With r²SCAN+rVV10, we obtain for Cl_1 on W(100) (remark: the slab's magnetism may be an artefact) a nearest-neighbour distance to W at the saddle point for the most facile hop of 2.45 Å, an elevation above the unadsorbed surface's outermost atom at the activated state of the easiest hop of 1.92 Å, a Bader charge at the saddle point of the lowest-barrier hop of -0.67 e and a magnitude of the Hirshfeld atomic spin population N↑ − N↓ of the adatom at the easiest hop's saddle point of 0.00 μ_B.